Computed values

crystal & symmetry & system & theory & remark & bulk modulus B0 [GPa] \\
\hline
BaLi₄Sb₂ & R3̄m & - & MACE-MPA-0 (machine-learned potential) & - & 28 \\
LaRuN₂ & P3₁21 & - & MACE-MPA-0 (machine-learned potential) & - & 93 \\
ZrSe₂ & R3̄m & - & rev-vdW-DF2 & - & 31 \\
CdAl2O4 & Imma & - & HSE06 hybrid DFT & - & 198 \\
MnZn₄Cd₂ & I4/mmm & - & HSE06 hybrid DFT & not the ground state & 53 \\
Mn₂B₂Ge & Cmmm & - & PET-OMat-S (machine-learned potential) & - & 194 \\
Fe₂OsB₃ & R32 & - & r2SCAN meta-GGA & - & 321 \\
Na₂MgZrSeS₃ & Pm & - & PET-MAD-S 1.6 (machine-learned potential) & - & 50 \\
Ce₄IrSeS₂ & P2/m & - & MACE-MPA-0 (machine-learned potential) & - & 60 \\
NaCuI₆ & P1̄ & same cell size and shape as NaAuI₆ & r2SCAN meta-GGA & - & 5 \\
CaGd2Zn6 & P6/mmm & - & MACE-MPA-0 (machine-learned potential) & - & 51 \\
Cd6Co & R-3 & - & SevenNet-l3i5 (machine-learned potential) & - & 62 \\